A (10-11)-oriented surface of holmium digallide in #191 was studied in r2SCAN, where its adsorption energy of whole H2 in r2SCAN equals -0.23 eV.
A (10-12)-oriented surface of Ag$_2$CrS$_2$F in #164 was studied in r2SCAN, where its adsorption energy of whole H2 in r2SCAN equals -0.09 eV.
A (001)-oriented surface of Sr$_6$Ru$_5$O$_{18}$ in #14 was studied in r2SCAN, where its adsorption energy of whole H2 in r2SCAN equals -0.10 eV.
A (011)-oriented surface of Co$_4$SiP$_3$ in #6 was studied in r2SCAN, where its adsorption energy of whole H2 in r2SCAN equals -0.07 eV.
A (100)-oriented surface of Ba$_8$Bi$_2$O$_{11}$ in #14 was studied in r2SCAN, where its adsorption energy of whole H2 in r2SCAN equals -0.09 eV.
Within r2SCAN, the (100) surface of Sr2NdTaO6 in P21/c is found to have an adsorption energy of whole H2 in r2SCAN of -0.14 eV.
Within r2SCAN, the (10-14) surface of Na3SrNb4O12 in R-3c is found to have an adsorption energy of whole H2 in r2SCAN of -0.13 eV.
A (001)-oriented surface of NaCaIr$_2$O$_6$ in #59 was studied in r2SCAN, where its adsorption energy of whole H2 in r2SCAN equals -0.12 eV.